First-principles data

Cr8Rh (I4/mmm), (101) surface, 10.8 Å film / HSE06 / work function 3.89 eV
KAlC2O6 (R-3, no. 148) / HSE06 / formation enthalpy -2.02 eV atom⁻¹
ordered W0.5Mo0.5C (Imm2, no. 44), selenium incorporated on the carbon sublattice (next to 4 Mo and 2 W), 1 of 16 replaced / PBEsol / electronic DOS in a window of about ±0.4 eV centered on the Fermi energy 0.188 states/eV per atom
BaGa2B2O7 (Cmcm), In substituting for Ga, 1 in 4 / r²SCAN / calculated widest gap in the density of states around EF 4.358 eV / calculated ε(lowest unoccupied) − ε(highest occupied) 4.358 eV
MgScNb2N4 (P2/m, no. 10), neutral missing scandium atom, 32-atom host supercell, chemical potentials taken from the elemental phases / r2SCAN+SOC (remark: doubtful: it includes the strain energy of another functional's geometry) / formation energy E_f 4.22 eV
Ba2HfSe4 (P2_1/m, no. 11) / HSE06 / calculated widest gap in the density of states around EF 2.960 eV / calculated ε(lowest unoccupied) − ε(highest occupied) 2.960 eV
Ti2NbAl3 (Cmmm, no. 65) / r²SCAN / electronic DOS in a window of about ±0.4 eV centered on the Fermi energy 0.630 states/eV per atom
(10-10) Pt3Bi4Te2 surface (P31m, no. 157), 18.3-Å-thick slab / r²SCAN / average nearest-neighbor distance ⟨dNN⟩ 2.694 Å / film thickness t from the outermost nuclear positions 16.98 Å / shortest interatomic distance 2.623 Å
Rb5AgO2S (P4/mmm) / HSE06 (remark: doubtful: it includes the strain energy of another functional's geometry) / formation enthalpy -0.95 eV atom⁻¹
zircon-type ZrSiO4, magnesium incorporated on the silicon sublattice, 1 of 6 replaced / PBEsol / calculated widest gap in the density of states around EF 4.312 eV / calculated ε(lowest unoccupied) − ε(highest occupied) 0.000 eV [measured: undoped ZrSiO4 (body-centred tetragonal, I41/amd): band gap 6.5 eV (approximate)]
La4As2TeS (Imma, no. 74) / HSE06 (remark: doubtful: it includes the strain energy of another functional's geometry) / formation enthalpy -1.97 eV atom⁻¹
Ga6P3As2Sb (Pm) / r²SCAN / a-axis length 5.619 Å / unit-cell parameter b 3.986 Å / c 11.97 Å
Mn3Ir (Pm-3m, no. 221) / v2-sregTM / electronic DOS in a window of about ±0.2 eV centered on the Fermi energy 1.037 states/eV per atom / DOS spin polarization near EF 6.65 % / maximum local spin moment 0.901 μB [measured: Mn3Ir (phase not stated): ordered moment 2.6 μB (for Mn)]
(100) Mg5Sc3 surface (I4/mmm, no. 139), 7.5-Å-thick slab / PBEsol / electronic DOS in a window of about ±0.2 eV centered on the Fermi energy 1.224 states/eV per atom
(110) Mg4ScZn5 surface (P4/mmm, no. 123), 4.6-Å-thick slab / PET-OMat-S (machine-learned potential) (remark: doubtful: the cells may differ in a second way, such as a distortion that only some of them made, so their differences needn't come from the stated change) / γ_surf 0.71 J/m²
(11-20) ordered MgSe0.5Te0.5 surface (R3m, no. 160), 10.9-Å-thick slab / r²SCAN / calculated bandgap 2.90 eV
Mg3CdZn3O7 (Cm, no. 8) / GW (G₀W₀@PBEsol) / calculated widest gap in the density of states around EF 2.740 eV / calculated ε(lowest unoccupied) − ε(highest occupied) 2.740 eV
CuHg2InS4 (Pmn2_1, no. 31), germanium incorporated on the indium sublattice, 1 of 4 replaced / HSE06 / calculated widest gap in the density of states around EF 0.527 eV / calculated ε(lowest unoccupied) − ε(highest occupied) 0.000 eV
Sr2CaAu (Pnma), (100) surface, 11.9 Å film / HSE06 (remark: doubtful: it includes the strain energy of another functional's geometry) / γ_surf 0.53 J/m²
(11-20) TiPd4Al3 surface (R-3m, no. 166), 4.3-Å-thick slab / r2SCAN+SOC (remark: doubtful: it includes the strain energy of another functional's geometry) / γ_surf 1.46 J/m²
stannite-type Cu2ZnSnSe4, arsenic incorporated on the copper sublattice, 1 of 10 replaced / PBEsol / calculated ε(lowest unoccupied) − ε(highest occupied) 0.000 eV
RbScPo2 (R-3m, no. 166) / HSE06 / cell volume per atom 36.8 Å^3/atom
FeNi6 (I4/mmm, no. 139), lithium incorporated on the nickel sublattice (site 3 of 3), x_Li = 16.7% / PBEsol+DMFT / largest long-lived d-shell local moment in the paramagnetic state 2.145 μB / instantaneous d-shell moment (maximum over sites) 2.563 μB
rhombohedral Bi2Se3 (R-3m), C substituting for Se (3-fold site), 16.7% C / r2SCAN+D3(BJ) / a-axis length 4.006 Å / c 28.19 Å / average bond length at the dopant site (3 nearest neighbors) 2.435 Å / relative variation of the volume per atom -9.916 %
AgAuSnTiTe4 (C2, no. 5) / r2SCAN+D3(BJ) / cell volume per atom 32.4 Å^3/atom
Ir5Co (P-62m), (10-10) surface, 12.1 Å film / PBEsol (remark: not the ground state) / total magnetic moment per atom 0.30 Bohr magnetons per atom
(11-20) Hf2PSe surface (R3m, no. 160), 5.4-Å-thick slab / HSE06 / calculated bandgap 0.00 eV
MgCo2P2 (I4/mmm, no. 139), palladium incorporated on the cobalt sublattice, 1 of 10 replaced / PBEsol / ΔE_sub 0.85 eV
(100) K2NaTiOF5 surface (I4mm, no. 107), 11.7-Å-thick slab / r²SCAN / calculated Eg^dir 4.308 eV
Ba2YB2O6Cl (P21/m), neutral B vacancy (site 1 of 2), 48-atom cell / r2SCAN+rVV10 / net spin magnetisation per cell 1 μB / maximum local spin moment 0.334 μB
BaCoSi2, (100) film, about 10 Å thick (on the ordered crystal's own axes), with Ca for the outermost Ba / r²SCAN / work function 3.76 eV
Nb4Pt5Ge5 (C2), neutral Pt vacancy (8-fold site), 28-atom cell / HSE06 / mean radial displacement of the defect's first coordination shell (positive outward) -0.169 Å / maximum host-atom displacement 0.286 Å